First-principles data

crystal	space group	case	theory	remark	result
rhombohedral ordered Ge0.375Si0.625	R3m	-	GFN1-xTB (tight binding)	-	volume 22.8 Å³/atom
monoclinic HgCdMg2Te4	Pm	-	SOGGA	-	mean electron effective mass 0.11 m_e
monoclinic PdPtSe4	P21/c	-	r²SCAN	doubtful: it includes the strain energy of another functional's geometry	formation energy -0.33 eV/atom
tetragonal AuCaSr2	P4mm	-	SevenNet-0 (machine-learned potential)	-	lowest optical phonon at the zone centre (negative if imaginary) 34.57 cm⁻¹
monoclinic Al2Ga2P3Sb	C2	-	PBEsol	-	longitudinal speed of sound in a polycrystal 5.893 km/s; transverse speed of sound in a polycrystal 3.354 km/s; elastic Debye temperature 395.2 K
orthorhombic GaRuZn	Pmmm	-	r²SCAN	-	lowest optical phonon at the zone centre (negative if imaginary) 109.5 cm⁻¹; electron-phonon coupling constant λ 0.250; electrons' mean free path at 300 K 13.25 nm
monoclinic N2S3O	Cc	-	PBEsol+D3	-	volume 16.1 Å³/atom
tetragonal Mo5W2Zr	I4/mmm	lattice fixed to that of TaW2Mo5	r²SCAN	without LO-TO splitting	highest zone-center phonon frequency 275 cm-1